Compound, Space group, System, Method, Remark, Result
4H-SiC, -, "carbon-site boron adjacent to interstitial oxygen, 4H polytype, charge 0, spin 1/2, on the hexagonal site of C, about Cs symmetry, nucleus: Si with 4 C at 1.88 to 1.89 Å, 4.66 Å from the atom with the most spin", HSE06 hybrid DFT, this charge is never the stable one; the isotropic part lacks core polarization, smallest-magnitude principal value of the ²⁹Si hyperfine tensor -29.3 MHz; median-magnitude eigenvalue of A(²⁹Si) -30.2 MHz; ²⁹Si HF tensor principal value Aii (largest in magnitude) -44.2 MHz
the reaction HCHO* → CH2* + O* on Mo(321), -, -, optB88-vdW//rev-vdW-DF2, not checked against measurements, reaction energy with each species adsorbed separately -1.30 eV
beta-Ga2O3, C2/m, "Zr on Ga's site, octahedral Ga site, charge +1, no free-carrier scattering, 1e20 defects/cm³", HSE06 (partly with r2SCAN force constants) + T-matrix and Boltzmann transport, the same calculation in r2SCAN missed its lab check on dopants that give free carriers; the defect's scattering is probably a little low, average rate of phonon scattering by defects at 1.5 THz 0.77 ns⁻¹; average rate of phonon scattering by defects at 2 THz 4.5 ns⁻¹; average rate of phonon scattering by defects at 3 THz 67 ns⁻¹; average rate of phonon scattering by defects at 4 THz 76 ns⁻¹; average rate of phonon scattering by defects at 6 THz 38 ns⁻¹
splitting of chemisorbed MoO(OH) into adsorbed MoO₂ and a hydrogen adatom on Si-terminated MoSi₂(112) with the tetragonal structure, -, -, rev-vdW-DF2, -, "d(O–H) at the transition state for the bond being cleaved 1.35 Å; imaginary frequency of the transition state (magnitude, rigid slab) 1450 cm-1; net Bader charge of the adsorbate at the transition state -0.91 e; E_ZPE(TS) − E_ZPE(IS) -0.14 eV"
gas-phase electron-impact dissociative ionization SbH₂Br + e⁻ → Br⁺ + SbH₂ + 2e⁻, -, -, CCSD(T)//ωB97X-D3(BJ), not checked against measurements, thermochemical reaction threshold ΔE(0 K) 14.31 eV
AlSb, F-43m, C on Al's site, r2SCAN+rVV10 with HSE06 band edges, this method missed its lab check on levels, 0–0 transition energy for electron capture starting from charge state +1 1.07 eV
pristine C54-TiSi₂(001), -, "MoCl5 adsorbed on a full inhibitor layer of acetic acid (bound by AcOH → C2H3O2* + H*; 3.2 per nm²), less one molecule per cell,, at a gas pressure of 10 Pa, in a 1.57 nm² simulation cell", transition-state theory on optB88-vdW//r2SCAN+rVV10, not checked against measurements; the slab has a lower form; with estimated vibrations, "log10 θ_mol,eq (fractional, non-reactive) at 400 °C 0.0"
a free-standing (110) film of 8 cation layers cut from monoclinic (P21/c) Hf0.5Zr0.5O2, -, "Hf and Zr in alternate planes, with 1 × (O replaced by 2 F) on each face per 38 Å² cell", one-shot HSE06 on r2SCAN+rVV10 orbitals and geometries, not checked against measurements; the k-mesh can miss a band edge, "ionisation energy on the higher-vacuum-level side 9.07 eV; ionization energy of the surface with the lower vacuum level 9.02 eV; electron affinity (E_vac − EC), higher-E_vac face 3.52 eV; electron affinity χ at the face with the lower vacuum level 3.47 eV; computed bandgap energy (counting any surface states) 5.55 eV"
CsCl-type RuAl Σ75 (3 -4 0)/(2 -11 10) asymmetric grain boundary (52.2°) decorated with C interstitials, -, "site ranked 65 of 125 by stability with a machine-learned interatomic potential (1 = most stable), 0.75 solute atoms/nm²", r2SCAN meta-GGA, -, smallest distance between an carbon atom and any ruthenium atom 1.97 Å; C solute Bader net charge -1.86 e; Voronoi volume of the C solute 8.1 Å³
chlorine–chromium neutral-atom pair in isolation, -, "lowest electronic state found, relative to the separated-atom limit", scalar-relativistic ωB97M-V, not checked against measurements, energy relative to the separated atoms at R = 1.8 Å -2.096 eV; energy relative to the separated atoms at R = 2 Å -3.637 eV
alpha-quartz SiO₂, "P3₂21, trigonal", "oxygen-site fluorine adjacent to silicon-site phosphorus, charge 0, C1 symmetry, atom: the defect's F, with 1 Si as neighbours", r2SCAN meta-GGA, -, maximum eigenvalue of the atom's 3×3 on-site Hessian block (all other atoms frozen) 37.1 eV/Å²; self-force constant along the middle principal axis with the rest of the lattice frozen 3.94 eV/Å²; minimum principal value of the onsite force-constant tensor Φii (all other atoms clamped) 3.51 eV/Å²
amorphous In-Si-Zn-O (In:Si:Zn = 3:1:2), -, -, r2SCAN meta-GGA, a learned potential made the glass; not checked against measurements, mean me* 0.265 m_0; high-frequency dielectric constant 3.94; density 5.81 g/cm³
gaseous ZrF2(NMe2)2, -, name: bis(dimethylamido)difluorozirconium, r2SCAN-D4//ωB97X-D3(BJ), not checked against measurements; the ion is at best metastable; a dipole-bound anion wouldn't show in this basis, electron affinity (adiabatic) 0.00 eV
"second transition state in the aqueous oxidation of the Si-Si bond of SiH-Si at a corner of a ten-atom cage cut from silicon and capped with H, as on a (111) face (a cluster model of silicon) by HO2⁻", -, "3 further explicit waters, etchant at 1 mol/L, multistep oxidation; at this point: Si-O forms, Si-Si breaks and O-O breaks", ωB97M-V/SMD//B3LYP-D4, -, Si–Si(leaving group) Wiberg bond index 0.60; central Si atomic charge (IAO) -0.06 e; intrinsic atomic orbital (IAO) charge of the departing silicon 0.62 e; bond order (Wiberg) of the nascent Si–O bond 0.14
the gas-phase ligand exchange SiH2I2 + SiH2Cl2 → SiH2ClI + SiH2ClI, -, -, CCSD(T)//ωB97X-D3(BJ), "not checked against measurements; its basis overbinds saddles with such heavy atoms, so the barrier is probably too low", ΔH‡(298 K) relative to separated reactants on the singlet surface 151.7 kJ mol⁻¹
gaseous InH2(OEt), -, name: ethoxodihydridoindium, ωB97M-V//ωB97X-D3(BJ), -, contribution of indium 5p atomic orbitals to the molecular orbital holding the excess electron in the relaxed anion 59 %; contribution of indium 5s atomic orbitals to the molecular orbital holding the excess electron in the relaxed anion 18 %; contribution of hydrogen 1s atomic orbitals to the molecular orbital holding the excess electron in the relaxed anion 12 %; contribution of oxygen 2p atomic orbitals to the molecular orbital holding the excess electron in the relaxed anion 6 %; weight of the relaxed anion's excess-electron orbital outside the span of the occupied free-atom shells 5 %; excess-electron orbital RMS radius (optimised anion) 2.1 Å
Si-doped monoclinic Hf₀.₅Zr₀.₅O₂ (P21/c) with 6.25% of cation sites substituted, -, "epitaxially strained to the (001) plane of the polar phase at +2% biaxial strain, in its own lowest-energy orientation, single Hf₁₅Zr₁₅Si₂O₆₄ SQS", HSE06 on r2SCAN+rVV10 geometries, not checked against measurements, computed bandgap energy (counting any defect levels) 5.57 eV
the gas-phase reaction [B(SH)3]2 → 2 B(SH)3, -, -, PBE0-D3(BJ), not checked against measurements; the dimer is a loose pair, "ΔH_diss at 298 K 15.5 kJ mol⁻¹; reaction entropy ΔSr (298 K, 1 bar) 136 J/(mol K)"
β-Si₃N₄, "P6₃/m, hexagonal", "nitrogen-site carbon adjacent to a nitrogen monovacancy, ground-state structure at each charge state q", DD-r2SCAN, not checked against measurements, "relaxation volume ΔV_rel of the -1 charge state, Fermi energy at the valence band edge 0.9 Å³; Ω_rel for q = -1 with EF at the conduction-band minimum -1.4 Å³"
gaseous ZrClI, -, name: chloroiodozirconium, PBE0-D3(BJ)//ωB97X-D3(BJ), "not checked against measurements; probably a little low, as the bonds to iodine come out too short", vertical first electron affinity 1.29 eV
FeCl₂ (10-14), -, "reaction Fe(acac)2* → Fe vacancy + Fe(acac)2(g) at a top Fe atom (originally bonded to 5 Cl), cell area 1.50 nm²", RPBE//r2SCAN+rVV10, not checked against measurements; includes a rearrangement of the surface; its electronic state is in doubt; the vacancy's form may be peculiar to r2SCAN+rVV10, ΔE_des of the etch product -1.70 eV
YRh₂B₂C, "I4/mmm, tetragonal", structure optimized with r2SCAN, LAK + Boltzmann transport with a constant mean free path, the same calculation in r2SCAN missed its lab check, "ordinary low-field Hall coefficient RH for B ∥ a at 295 K (negative for electrons) 2.31 ×10⁻¹⁰ m³/C; normal Hall coefficient at 295 K in a weak magnetic field parallel to c (negative for n-type conduction) 3.25 ×10⁻¹⁰ m³/C; ordinary RH at 295 K (low-field limit, directional average, negative if electron-like) 2.63 ×10⁻¹⁰ m³/C"
S at the Σ11 (332)[1-10] symmetric tilt grain boundary in fcc Cu, -, one solute atom per 1.20 nm², RPBE, the same calculation in r2SCAN missed its lab check, solute segregation energy to the lowest-energy site from a substitutional site in bulk Cu (negative if bound) -0.58 eV
anatase TiO₂, "I4₁/amd, tetragonal", "interstitial aluminum diffusion, path: the lowest for long-range travel, charge +3", HSE06 hybrid DFT, not checked against measurements, "minimum eigenvalue of ΔPij = Pij(saddle) − ⟨Pij(ground state)⟩, averaged over orientations, P being the elastic dipole tensor (positive for expansion) -3.4 eV; ΔP2 (ΔP1 ≤ ΔP2 ≤ ΔP3), principal values of the saddle-point elastic dipole minus the orientation-averaged ground-state dipole, positive = expansive -1.8 eV; maximum eigenvalue of the elastic dipole difference P_saddle − ⟨Pgs⟩, with ⟨ ⟩ the average over orientations (positive = expansive) 4.4 eV"
Si dangling-bond trap with three C back-bonds near the nitridated SiO₂/4H-SiC interface on the polar faces, -, "0.7 Å into the 4H-SiC from interface 1, the Si face, (0001), of 4H-SiC against nitrided SiO2, total charge 0, reaction: Si• + H2O → Si-OH + H", RPBE, one path at one site in one model; the bonds that change differ from those named; not checked against measurements, "forward energy barrier 0.82 eV; Ea,rev 0.50 eV; reaction energy (negative = exothermic) 0.32 eV"
amorphous InGaZnO₄ (a-InGaZnO₄), -, "In atom (neighbours O at 2.05, 2.11, 2.11, 2.21 and 2.38 Å; nearest metal Ga at 3.02 Å; 2.8 Å from the defect) at an O vacancy holding one H (charge 0; as H on metal; the missing O was bonded to 3 In and 1 Zn; nearest metals In at 2.1 Å, Zn at 2.3 Å, In at 2.5 Å, In at 2.8 Å and Ga at 3.0 Å)", HSE06 on r2SCAN geometries, a learned potential made the glass; this form is never the stable one in HSE06, l = 0 component of the spin population in the atom's PAW augmentation sphere 0.005 electrons; α minus β p-electron population in the atom's PAW sphere 0.003 electrons; nd↑ − nd↓ in the atom's PAW sphere 0.000 electrons
hydrogen interstitial defect in amorphous In-Ga-Zn oxide of metal composition In:Ga:Zn = 1:1:4, -, "charge +1, H bonded to an O whose Zn neighbours lie at 2.00, 2.03, 2.08 Å, next O at 1.64 Å from the H", r2SCAN meta-GGA, a learned potential made the glass; this method's wavenumbers just missed their lab check, harmonic O–H bond-stretching wavenumber 2967 cm-1; O-H bond length 1.002 Å; QTAIM charge of H 0.62 e
surface obtained by adding 10.2 Cl atoms per nm² to pristine Si(100) with tilted dimers in p(2×2) order, -, "one impact of a neutral 25 eV Ar atom, incident along the normal, aimed at a point 0.1 Å from the middle of the widest gap between the top atoms, on a line that passes 0.29 Å from Cl 1.1 Å below the top and 0.60 Å from Si 3.0 Å below the top, slab at 0 K, depths below the host's highest atom, negative above it", r2SCAN molecular dynamics, "one trajectory, not a mean", distance from the projectile to the nearest atom at 60.1 fs 3.00 Å; distance from the projectile to the nearest atom at 91.1 fs 2.71 Å; distance from the projectile to the nearest atom at 164.9 fs 3.55 Å; distance from the projectile to the nearest atom at 200.9 fs 3.75 Å; distance from the projectile to the nearest atom at 236.9 fs 3.83 Å; distance from the projectile to the nearest atom at 308.9 fs 3.99 Å
manganese–indium neutral-atom pair in isolation, -, lowest unrestricted SCF solution located, scalar-relativistic ωB97M-V, unlike r2SCAN's, number of spin-up minus spin-down electrons with the atoms 1.4 Å apart 2
bare (111)-oriented iridium surface, -, "Cl atom (in Cl3Si; bonded to Si; one of 2 alike) of reacted Si2Cl6 (split into Cl2Si (on Ir), Cl3Si (on Ir) and Cl (on Ir)), adsorption density 0.98 nm⁻²", r2SCAN on r2SCAN+rVV10 geometries, other products may be lower, Bader charge on Cl in the ground state -0.74 e; q_Bader(Cl) with the core hole (hole charge included) -0.04 e; adsorbate's uptake of Bader electrons in response to core ionisation (overstates the charge transfer) 0.88
alpha-Bi₂Te₃, -, interstitial arsenic, HSE06 hybrid DFT, -, "nearest-neighbour As–Te distance, charge state +3 2.88 Å; nearest-neighbour As–Te distance, charge state -1 2.52 Å"
AlH(CH₃)₂(ads) → Al(CH₃)₂(ads) + H(ads) on IrAl(110) with mixed Al/Ir termination, -, -, harmonic transition-state theory on r2SCAN+rVV10//rev-vdW-DF2, the same calculation in rev-vdW-DF2 missed its lab check on barriers; it probably has a faster way to split, "log10(k_rev/s⁻¹) at 300 °C, per site at unit coverages 10.3; log10 of the reactive sticking coefficient at 300 °C 0.0"